Calculated properties

Task: estimate the DD-RSH-CAM result for an yttrium dopant on a silicon site in hafnon (HfSiO<sub>4</sub>) (remark: this charge state isn't settled).
Answer: distance between Y and its nearest neighbor O in the -1 charge state 1.99 Å and off-center displacement of Y (charge state -1) 0.01 Å